Computed values

hexagonal intermetallic RuCo5Cu2 (space group P-6m2) by DFT (PBEsol) → bulk modulus 228 GPa
monoclinic ordered W0.875Mo0.125N (space group P2), neutral missing W atom (site 4 of 4), 32-atom host supercell by r2SCAN meta-GGA → density of states within about 0.4 eV of the Fermi level 0.438 states/eV per atom
SnZnTe2, neutral Te vacancy (next to 3 Sn) in a sheet, 36-atom cell by r2SCAN meta-GGA (remark: doubtful) → electron affinity 5.05 eV
orthorhombic CoTeO3 (1 0 0) surface (space group Pnma), 12.0 Å thick by r2SCAN+rVV10 (remark: not the ground state) → largest spin moment on one atom 2.645 μB
Rh4BiP3S4 (space group R3) by SCAN+rVV10 (remark: doubtful) → mean electron mass 0.56 electron masses
orthorhombic Ag2ZnSiS4 (space group Fmm2) by DFT-LDA → mean electron mass 0.19 electron masses
RuSbAs (space group P21/c), (010) surface, 16.1 Å film by TM → ionization potential 4.89 eV
rhombohedral LuOF (space group R-3m) by HSE06 hybrid DFT → lattice constant a 3.734 Å, lattice constant c 18.68 Å, density 9.274 g/cm³, mean distance to the nearest neighbour 2.281 Å, mean distance from F to its 10 nearest neighbours 2.528 Å [experiment: a = 3.718, c = 18.52 Å (rhombohedral, hexagonal axes)]